Within hybrid DFT (HSE06), a substitutional B impurity at the Zn site in orthorhombic ordered Mg0.5Zn0.5O (space group Pmc21) (ordered alloy) is found to have a d_min(B–O), q = +1 of 1.53 angstrom and a B dopant offset from the lattice site at q = +1 of 0.02 angstrom.